DFT results

Q: What does DFT-PBEsol give for antimony replacing silicon (site 5 of 5) in hexagonal CSi5 in P-6m2, No. 187 (sublattice concentration 1/30)?
A: The ΔE_sub is 1.4 eV.